## interstitial-type Ga defect near the boundary of non-crystalline HfO2 on non-crystalline In3GaZn2O8, 2.6 Å into the amorphous In3GaZn2O8 from interface 2, bonded to 4 O at charge +3
r2SCAN results
remark: one site in one model; shallow levels aren't counted; includes a wider rearrangement of the stack
stable charge across the gap of amorphous In3GaZn2O8: 3 e